Computed values

- SrZnSbH in P4/nmm: r2SCAN Im ε$_{inter}$ at ħω = 3 eV 23, Im ε$_{inter}$ at ħω = 5 eV 8.8
- LaIO$_5$ in C2/c: r2SCAN enthalpy of formation -1.56 eV atom⁻¹
- DyRhIn5 in P4/mmm: r2SCAN shear modulus 39.4 GPa, Young's modulus 102 GPa, Poisson ratio 0.29, crystal density 8.78 g/cm³, bulk modulus B 80.4 GPa, Ranganathan–Ostoja-Starzewski anisotropy index 0.08
- Ca$_6$MgAl$_2$ in Immm: r2SCAN elastic stiffness constant C$_{11}$ 37.5 GPa, elastic stiffness constant C$_{12}$ 22.4 GPa, elastic stiffness constant C$_{13}$ 14.1 GPa, elastic stiffness constant C$_{22}$ 40.8 GPa, elastic stiffness constant C$_{23}$ 17.8 GPa, elastic stiffness constant C$_{33}$ 46.3 GPa